First-principles data

Task: estimate the r²SCAN result for an O dangling bond (backed by one Si) with added F near the interface of SiO2 on the polar faces of 4H-SiC (3.3 Å into the a-SiO2 from interface 1, (0001) Si face of 4H-SiC in contact with SiO2) (remark: one site in one model; the site was built around H, so may be tight; a lower structure may be missing; the passivant doesn't stay bonded at the defect; the defect moves or rebonds away from this site; its depth differs with its charge; not checked against measurements).
Answer: energy gain on capture of a free F atom (positive if bound) without change of the charge state -1 4.81 eV, binding energy with respect to free atomic fluorine (positive when bound) for EF at the valence band edge of 4H-SiC 4.22 eV, binding energy relative to an isolated F atom with the Fermi level at midgap of 4H-SiC (positive = bound) 4.81 eV and F binding energy relative to the gas-phase atom (positive when bound, electron chemical potential at the 4H-SiC CBM) 4.87 eV

Q: What does HSE06 give for a Si dangling bond (backed by two Si and one Ge, a model of the Pb1 centre) with added F near the interface of SiO2 on Si0.75Ge0.25(001) strained to Si (1.0 Å into the Si0.75Ge0.25 from interface 1) (remark: one site in one model; the site was built around H, so may be tight; a lower structure may be missing; not checked against measurements)?
A: The energy gain on capture of a free F atom (positive if bound) without change of the charge state 0 is 5.36 eV, the fluorine binding energy referenced to the free atom (Fermi energy at the Si0.75Ge0.25 valence-band maximum, positive if favourable) is 5.36 eV, the F removal energy referenced to the free atom at EF = (Ec + Ev)/2 of Si0.75Ge0.25 (positive if bound) is 5.36 eV and the energy cost of removing the bound F as a free atom with EF at the conduction band edge of Si0.75Ge0.25 is 5.23 eV.

Task: estimate the r²SCAN result for N on O's site with added F near the interface of amorphous SiO2 on amorphous InGaZnO4 (model 2) (1.5 Å into the amorphous InGaZnO4 from interface 1) (remark: one site in one model; the defect moves or rebonds away from this site; an unsure charge correction; includes a wider rearrangement of the stack; its depth differs with its charge; not checked against measurements).
Answer: energy gain on capture of a free F atom (positive if bound) without change of the charge state +4 3.97 eV

Q: What does r²SCAN give for N_O with added F near the a-Al2O3/a-InGaZnO4 interface (d_int = 2.5 Å (in a-InGaZnO4, from interface #1)) (remark: one site in one model; includes a wider rearrangement of the stack; an unsure charge correction; not checked against measurements)?
A: The energy gain on capture of a free F atom (positive if bound) without change of the charge state +4 is 3.94 eV and the dissociation energy for release of a free F atom, EF = E_VBM of a-InGaZnO4 is 2.64 eV.

Task: estimate the HSE06 result for V_O + F near the interface of m-HfO2(001) on amorphous SiO2 (d_int = 0.6 Å (in a-SiO2, from interface #1)) (remark: one site in one model; includes a wider rearrangement of the stack; its depth differs with its charge; not checked against measurements).
Answer: energy gain on capture of a free F atom (positive if bound) without change of the charge state -1 5.61 eV and binding energy (positive if bound) relative to a free F atom (Fermi level at the CBM of monoclinic HfO2) 5.61 eV